MS-PBEl gives Hf replacing Ti (HfTi) (next to 8 Ru) in MoRu3Ti4 (P4/mmm) (site fraction 1/16) (remark: doubtful: it includes the strain energy of another functional's geometry) a substitutional energy of 0.13 eV.
SG4 gives Hg replacing In (HgIn) (4-fold site) in In3La2MgZn4 (C222) (site fraction 1/9) (remark: doubtful: it includes the strain energy of another functional's geometry) a substitutional energy of 0.19 eV.
AM05 gives Ba substituting for Sr in SrAu4Sn (F-43m) (1 in 4) (remark: doubtful: it includes the strain energy of another functional's geometry) a substitutional energy of 0.30 eV.
rev-vdW-DF2 predicts that N replacing Se (NSe) (site 3 of 4) in 6R-Se2Ta (site fraction 1/16) (remark: doubtful: it includes the strain energy of another functional's geometry) has a substitutional energy of 0.44 eV.
HSE06 predicts that C replacing N (CN) (next to 4 Hf, 1 Mo and 1 Ti) in Hf2MoN2Ti (Amm2) (site fraction 1/8) has a substitutional energy of 1.46 eV.
HSE06 gives Al replacing Hg (AlHg) in BeHgS2 (R3m) (site fraction 1/13) (remark: doubtful: it includes the strain energy of another functional's geometry) a substitutional energy of -1.15 eV.
LDA predicts that In replacing Cd (InCd) (site 2 of 2) in AlBiCd2O6 (R3) (site fraction 1/8) (remark: doubtful: it includes the strain energy of another functional's geometry) has a substitutional energy of -1.49 eV.
rev-vdW-DF2 gives Ga replacing Be (GaBe) in ordered BeGeP1.5As0.5 (C2) (site fraction 1/8) (remark: doubtful: it includes the strain energy of another functional's geometry) a substitutional energy of 0.98 eV.
PET-OMAD-S+D3(BJ) (machine-learned potential) gives Sb substituting for S (site 2 of 4) in In7GaSe4S4 (P3m1) (1 in 12) a substitutional energy of 2.04 eV.
PBEsol gives Pd replacing Ru (PdRu) (site 3 of 3) in B4Ca2CoRu3 (P-4m2) (site fraction 1/12) a substitutional energy of -0.45 eV.
HSE06 gives Rh substituting for Cu in chalcopyrite CuGaS2 (I-42d) (1 in 8) (remark: doubtful: it includes the strain energy of another functional's geometry) a substitutional energy of 1.63 eV.
r²SCAN+SOC gives Ga replacing Cd (GaCd) in Bi2Cd (I4122) (site fraction 1/8) (remark: doubtful: it includes the strain energy of another functional's geometry) a substitutional energy of 0.29 eV.
vdW-DF3-opt1 gives Sb substituting for Ge in beta-MoGe2 (I4/mmm) (1 in 18) (remark: doubtful: it includes the strain energy of another functional's geometry) a substitutional energy of 0.98 eV.
HSE06 predicts that Ga replacing Cd (GaCd) (site 5 of 5) in Cd5Se5TeZn (Pmm2) (site fraction 1/10) (remark: doubtful: it includes the strain energy of another functional's geometry) has a substitutional energy of 1.15 eV.
rev-vdW-DF2 gives As substituting for Se (site 1 of 7) in Pt4Se7Te (P3m1) (1 in 21) a substitutional energy of 0.13 eV.
BEEF-vdW predicts that Zr replacing Ca (ZrCa) (20-fold site) in Au7Ca3Pd2 (C2/m) (site fraction 1/9) (remark: doubtful: it includes the strain energy of another functional's geometry) has a substitutional energy of 1.98 eV.
mBEEF gives Pd replacing Al (PdAl) in AlCTi3 (R-3m) (site fraction 1/7) (remark: doubtful: it includes the strain energy of another functional's geometry) a substitutional energy of -0.46 eV.
r2SCAN gives Cd replacing Al (CdAl) in AlBa2O6Sb (Fm-3m) (site fraction 1/4) a substitutional energy of 6.78 eV.
PBEsol gives Mn replacing Ta (MnTa) (site 2 of 2) in O11SrTa4 (P6322) (site fraction 1/8) a substitutional energy of 6.24 eV.
r2SCAN predicts that S replacing Sb (SSb) in LiMnSb (P4/nmm) (site fraction 1/8) has a substitutional energy of -0.51 eV.
mBEEF gives Sn replacing Al (SnAl) (site 1 of 3) in Al4Cu3La2Pd (P-4m2) (site fraction 1/16) (remark: doubtful: it includes the strain energy of another functional's geometry) a substitutional energy of -0.29 eV.
r²SCAN+D3(BJ) gives C substituting for B in La2Pd6B (R-3m) (1 in 4) a substitutional energy of 2.21 eV.
SG4 gives Si replacing Al (SiAl) (next to 3 Al, 3 Co, 3 Cu and 2 Ir) in Al5Co2Cu2Ir (C2/m) (site fraction 1/15) a substitutional energy of -0.37 eV.
MS-B86bl gives Nb replacing vanadium (Nb_V) in CoTa2V3 (R-3m) (site fraction 1/12) (remark: doubtful: it includes the strain energy of another functional's geometry) a substitutional energy of 0.68 eV.